Computed values

PBEsol run on SnC5Si2 [Cm, monoclinic] (remark: doubtful: the gap is so narrow that the bands may be crossed or inverted) finished: calculated band gap = 0.07 eV
GW (G₀W₀@PBE) run on tetragonal BaTiO3 [P4mm] finished: calculated band gap = 3.32 eV [experimental value: band gap 3.3 eV (perovskite, approximate)]
rev-vdW-DF2 run on Ge2SbInTe5 [P3m1, trigonal], constrained to the Ge2SbGaTe5 lattice finished: calculated band gap = 0.00 eV
HSE06@PBE run on AuNaC2N2 [R-3, rhombohedral] finished: calculated band gap = 2.06 eV
HSE06@PBE run on InGa2AlSb4 [Pmm2], -1.5% biaxial strain in the (100) plane finished: calculated band gap = 0.85 eV
HSE06@PBE run on Ba3P6N8O6 [P-3, trigonal], applied [1-100]–[11-20] shear of +4.5% finished: calculated band gap = 5.99 eV
PBE run on ordered In0.5Al0.5N [R-3m, rhombohedral] finished: calculated band gap = 1.95 eV [experimental value: In0.5Al0.5N (alloy, wurtzite, P63mc): optical gap 2.56 eV (film, sputtered on sapphire, degenerate n-type 10^20-10^21 cm-3, Burstein-Moss shifted)]
B3LYP run on TiSnS2Se2 [P3m1, trigonal] (remark: doubtful: the step to a band edge, which was taken from another method's bands, may not hold here) finished: calculated band gap = 1.28 eV